DFT results

According to rev-vdW-DF2, the Ru(CH₃CH(CH₂)CH₃)Cl₃ surface species on the Al-terminated (100) facet of RuAl has a smallest bond length between Ru of the adsorbate and Al of the surface of 2.51 Å, a smallest bond length between C of the adsorbate and Al of the surface of 2.52 Å, a smallest bond length between Cl of the adsorbate and Al of the surface of 2.27 Å, a longest Ru–C bond in the adsorbed species of 2.49 Å, a r_max(C–C), adsorbate-internal bonds of 1.53 Å and a Ru–H bond length in the adsorbate of 1.96 Å.